Simulation summary

Calculations on AsP3 in R3 with hybrid DFT (HSE06) yield an elastic stiffness constant C44 of 44.45 GPa, a ν_H of 0.247, a v_L (polycrystal) of 4.746 km s⁻¹, a polycrystalline transverse sound velocity of 2.749 km s⁻¹ and a Θ_D (elastic) of 333.5 K.
With PET-OMAD-S (machine-learned potential), we obtain for Sc3RuPt2 in P4/mmm an elastic stiffness constant C44 of 60.13 GPa, a ν_H of 0.327, a v_L (polycrystal) of 4.549 km s⁻¹, a polycrystalline transverse sound velocity of 2.307 km s⁻¹ and a Θ_D (elastic) of 301.1 K.
Calculations on NbRuNiAl in F-43m with DFT-PBEsol yield an elastic stiffness constant C44 of 94.96 GPa and a ν_H of 0.422.
Calculations on Hf3Rh2NiGa3 in P-62m with PET-OMat-S (machine-learned potential) yield an elastic stiffness constant C44 of 92.42 GPa, a ν_H of 0.311, a v_L (polycrystal) of 4.512 km s⁻¹, a polycrystalline transverse sound velocity of 2.364 km s⁻¹ and a Θ_D (elastic) of 309.8 K.